DFT results

r2SCAN run on C₃Cr₄Ge₃V₂ in No. 15 finished: plasma frequency ωp = 2.11 eV, vF,rms = 1.60 ×10⁵ m/s, ρ0 × λ = 18.9 ×10⁻¹⁶ Ω m², lowest plasma frequency ωp = 1.63 eV, highest plasma frequency ωp in any direction = 2.32 eV, ρ × λ (best axis) = 15.6 ×10⁻¹⁶ Ω m²